Simulation summary

compound	system	method	remark	E_ads (negative for stable adsorption) [eV]
O2 adsorbed on α-cristobalite SiO2(101) with 4.9 Cl per nm²	coverage 0.61 per nm², intact	r2SCAN+rVV10	not checked against measurements	-0.14